Computed values

baddeleyite (O₂Zr), complex of C on the O site and Y on the Zr site, charge +2, spin 1/2, on the O site with 3 Zr at a mean 2.09 Å, about C1 symmetry, nucleus: Zr with 6 O at 2.07 to 2.24 Å and 1 C at 2.31 Å, 2.31 Å from the atom with the most spin | HSE06 (remark: the isotropic part lacks core polarization) | axial ⁹¹Zr hyperfine coupling b (A∥ = a + 2b) -12.5 MHz